1. Bi4As2S3 [#164]: r2SCAN+rVV10 calculated 1L band gap 0.81 eV, calculated minimum direct band gap of the monolayer 1.07 eV, calculated monolayer band gap with spin-orbit coupling 0.09 eV
2. NaPO3NH3 [#173], C_O, chemical potentials set by the host's decomposition products: r2SCAN with HSE06 band edges charge-state +1 formation energy (EF at the VB maximum) 0.76 eV, charge-state 0 formation energy (EF at the VB maximum) 3.12 eV, charge-state -1 formation energy (EF at the VB maximum) 8.37 eV, charge-state -2 formation energy (EF at the VB maximum) 13.98 eV
3. YScCu [Pnma], (101) surface, ending in YCu over Y: DFT-r2SCAN surface energy σ 1.23 J m-2
4. m-LaNbO4, Nb_i: r2SCAN with HSE06 band edges unpaired electron count at charge -1 0.00
5. SrBi6O4(PO4)4 [P-1], Sn on Bi's site, site 2i at 0.19 0.7 0.67: r2SCAN with HSE06 band edges (remark: further charges may be stable) (+/-) transition level above the valence band 2.36 eV, (+/-) transition level below the conduction band 2.57 eV
6. Bi3FeO6 [#36], (100) facet, terminated by Bi over O, from the bulk band edges: DFT-HSE06 IP 5.65 eV
7. CaV1.25Sc0.75O4 [#14], disordered solid solution: r2SCAN+U ΔH_mix 9.5 meV per atom, interaction parameter Ω 0.142 eV per shared site, theoretical density 4.34 g/cc, relative excess volume V^E/V_Vegard 0.0 %
8. InTa3O9 [P21/m], (102) surface, ending in 2 O over O: DFT-r2SCAN occupied surface-state energy relative to the VBM 0.59 eV, depth of empty surface states below the conduction band minimum 0.27 eV, mean in-plane tensile surface stress 0.9 N/m
9. ErMn2O5 [#55], (100) facet, terminated by O over O and Er, from the bulk band edges: r2SCAN+U (remark: 4f levels left out) E_vac − E_CBM 4.17 eV
10. wurtzite AlN [P63mc], Be on Al's site next to C on N's site: DFT-HSE06 association energy (energy released on pairing) for Fermi energy at mid-gap -0.72 eV, association energy (energy released on pairing) for Fermi energy at the conduction band edge -0.82 eV, association energy (energy released on pairing) for neutral defects 1.14 eV
11. BaSi7P10 [#1], P_Si, Wyckoff position 1a (0.67, 0.38, 0.17): r2SCAN with HSE06 band edges (remark: further charges may be stable) FWHM at 300 K of the luminescence from hole capture by a centre of charge -1 0.28 eV
12. Cu3 Ta1 Te4 [P-43m, #215], dysprosium substitutional on copper, in the growth that favours it most: r2SCAN+rVV10 with HSE06 band edges E_form (EF at midgap) 2.75 eV
13. hexagonal NiSe [P63/mmc], (10-10) surface, ending in Se over 2 Ni, from the bulk band edges: DFT-HSE06 IP 5.82 eV
14. B2 NiAl [Pm-3m], (100) surface, ending in half a plane of Ni over Al: DFT-r2SCAN surface energy σ 2.59 J m-2
15. Ge2Te3 [#162], (0001) facet, terminated by 3 Te over Ge: r2SCAN+rVV10 surface energy σ 0.18 J m-2
16. SrMg4Sn2 [P42/mnm], dilute Ru solute: DFT-r2SCAN (remark: it replaces Mg; with a chemical potential of 0.0 eV for the replaced atom) solution energy referenced to the solute's elemental chemical potential 1.05 eV
17. ZrAuGa [#187], (10-11) facet, terminated by Ga over Zr and, on the other side, terminated by Au over Zr: DFT-r2SCAN mean specific surface energy 1.78 J m-2, mean tensile surface stress averaged over in-plane directions 0.9 N/m
18. La6Ir2TeSe3 [#12], (100) facet, terminated by La over TeSe: r2SCAN+rVV10 workfunction 2.66 eV
19. TbSF [#129], Cl_S, under the most favorable growth conditions for the defect: r2SCAN with HSE06 band edges (remark: Its formation energy is below zero at every Fermi level, so either the crystal takes up this defect in bulk, or a competing phase that would limit it isn't listed) charge-state +1 formation energy (EF at the VB maximum) -2.30 eV, charge-state 0 formation energy (EF at the VB maximum) -0.14 eV
20. TiS [#187], (10-11) facet, terminated by Ti over S: DFT-r2SCAN workfunction 2.88 eV
21. VMo2S4 [#12], (20-1) facet, terminated by S over S and Mo: DFT-r2SCAN m_loc of the uppermost Mo sites 0.39 μB, m_loc of the uppermost V sites 2.12 μB
22. ZnInAlO4 [#63], neutral V_Zn, Zn-rich: DFT-r2SCAN E_form 5.85 eV
23. Nb2Pd3S8 [#55], (100) facet, terminated by S over Pd, S, S, Nb and S: DFT-r2SCAN depth of empty surface states below the conduction band minimum 0.12 eV, mean in-plane tensile surface stress -0.1 N/m
24. V2P5O16 [#13]: DFT-r2SCAN V/N 13.8 Å³ per atom
25. Ga0.967B0.033P [#186], disordered solid solution: DFT-r2SCAN ΔH_mix 18.5 meV per atom, interaction parameter Ω 1.150 eV per shared site, theoretical density 4.12 g/cc, relative excess volume V^E/V_Vegard 0.0 %
26. YNiPb [#62], (101) facet, terminated by Y over YNiPb: DFT-r2SCAN workfunction 3.27 eV
27. In2MoO4(TeO3)2 [P21/c], Nb on Mo's site: r2SCAN+rVV10 with HSE06 band edges (+/-) transition level above the valence band 1.58 eV, (+/-) transition level below the conduction band 2.34 eV
28. Ba2Nb2O7 [#36], V_Ba, 4a site, fractional coordinates 0, 0.05, 0, growth limit where the defect forms most readily: r2SCAN with HSE06 band edges charge-state +2 formation energy (EF at the VB maximum) 1.42 eV, charge-state +1 formation energy (EF at the VB maximum) 2.07 eV, charge-state 0 formation energy (EF at the VB maximum) 3.15 eV, charge-state -2 formation energy (EF at the VB maximum) 5.59 eV
29. CdAlSbTe [#160], Cr_Al: DFT-HSE06 (0/-) acceptor level above the valence band 0.62 eV, (0/-) acceptor level below the conduction band 1.16 eV, (-/2-) double acceptor level above the valence band 1.61 eV, (-/2-) double acceptor level below the conduction band 0.17 eV
30. GaN, diffusion of nitrogen-site phosphorus via nitrogen vacancies, q=+1: RPA+ on r2SCAN's orbitals (remark: this method missed its lab check) activation energy for 3D migration 4.43 eV
31. AlAs, P migration by the interstitial mechanism, zinc-blende, charge -1: RPA+ on HSE06's orbitals activation energy for 3D migration 1.00 eV
32. NbCo2B [#14], (010) facet, terminated by 2 Co over NbB: DFT-r2SCAN displacement of surface cobalt atoms away from the middle of the slab -0.08 Å